Formula	Symmetry	Method	Bulk modulus B$_{0}$ [GPa]
hexagonal ThRhSn	P-62m	r2SCAN+rVV10	133
monoclinic LaMoO$_{4}$	C2/c	r2SCAN+U	131
Pt5Te6	R-3m	r2SCAN+D4	62
Nb8V2Re4O7	P4/mmm	r2SCAN meta-GGA	271
cubic Tl$_{4}$Zr$_{3}$Te$_{8}$	P4$_{1}$32	r2SCAN+rVV10	29
LiGa2Al	P4/mmm	r2SCAN meta-GGA	63
monoclinic Ni$_{7}$O$_{8}$	C2/m	r2SCAN+U	183
CdBi4	P21/c	r2SCAN+rVV10	31
Ag2Pb2Te2Se	R-3m	r2SCAN+rVV10	52
tetragonal ErYSe$_{2}$	P4/mmm	r2SCAN meta-GGA	88
tetragonal Mg$_{2}$AlAsN$_{4}$	I-4	r2SCAN+rVV10	163
hexagonal La$_{2}$AuGe$_{3}$	P-6m2	r2SCAN meta-GGA	79
cubic Laves phase LaMg$_{2}$	-	DFT (PBEsol)	38
cubic Mg$_{2}$GeS$_{4}$	Fd-3m	r2SCAN+rVV10	80
CaScZnGaAs2O2	R3m	r2SCAN meta-GGA	65
tetragonal Cu$_{3}$Ag	P4/nmm	r2SCAN meta-GGA	140